Calculated properties

Compound & Case & Method & Remark & n-type SBH modulation by the interfacial dopant, relative to the undoped contact [eV] \\
\hline
Pt(110)/β-Ga$_2$O$_3$(100) interface with Sn on the Ga site & sheet concentration of 1.89×10¹⁴ atoms/cm² & DFT-r2SCAN & a lone dopant may differ; an idealized interface; this method failed its lab check on Si and Ge & -0.17 \\